We ran MACE-MPA-0 (machine-learned potential) on the (010) surface of orthorhombic NiGe (space group Pnma) (6.9 Å film) and found that its surface formation energy is 1.3 J m-2.

When a (100) slab of MgCuZn2Se4 (space group I-42m) (11.2 Å film) is calculated with GGA-PBEsol, the surface formation energy is 0.5 J m-2.

We ran PET-OMat-S (machine-learned potential) on a neutral Y vacancy in Y4Sn3 (space group I-43d) (28-atom cell, Y-rich) and found that its ΔE_f is 2.8 eV.

We ran r²SCAN on Ag substituting for Ta in KTaO3 (space group Pm-3m) (1 in 8) and found that its unit-cell parameter a is 3.996 Å, its mean dopant–neighbour distance over the 6 closest atoms is 2.057 Å and its per-atom volume change ΔV/V_0 is 0.446 %.

We ran MS1 on a (110) slab of ZrCu2Zn (space group Fm-3m) (8.7 Å film) (remark: doubtful: it includes the strain energy of another functional's geometry) and found that its surface formation energy is 1.8 J m-2.

When a neutral Sc vacancy (14-fold site) in Sc4CSb2 (space group I4/mmm) (35-atom cell) is calculated with r²SCAN, the maximum host-atom displacement Δr_max is 0.163 Å.

We ran HSE on As substituting for Se (site 4 of 4) in Mg3Pb4S3Se4 (space group Cm) (1 in 12) (remark: doubtful) and found that its M_tot per cell is 0.500 μ_B and its largest local spin magnetic moment μ_spin is 0.151 μ_B.

We ran HSE on SrMgAl2Si2 (space group P-3m1) (remark: doubtful: it includes the strain energy of another functional's geometry) and found that its ΔE_mix vs. P6/mmm SrMgSi4 and P6/mmm SrMgAl4 is -128.0 meV/atom.

We ran DSH on FrLuS2 (space group P6_3/mmc) and found that its calculated largest gap near E_F is 3.555 eV and its calculated energy separation between the highest filled and lowest empty states is 3.555 eV.

We ran HSE on a (110) slab of V3Ru (space group Fm-3m) (10.4 Å film) and found that its work function φ is 4.8 eV.

We ran GGA-PBEsol on a (100) film of TiNb2Ga2 (about 14 Å thick (on the ordered crystal's own axes)) (remark: doubtful: the cells may be in different spin or electronic states, so their differences needn't come from the stated change) and found that its DOS near E_F (about ±0.2 eV) is 1.013 states/eV per atom.

When Au2Zn3 (space group P-3m1) is calculated with r²SCAN+D3(BJ), the DOS near E_F (about ±0.2 eV) is 0.289 states/eV per atom.